r2SCAN+U predicts that MnTi2Cl6 [P-31m, No. 162] has a magnetic moment of 0.00 μB/atom.
r2SCAN+rVV10 gives Gd8O8Br3 [C2/m] an energy above competing phases of 52 meV/atom and a cohesive energy of 6.37 eV/atom.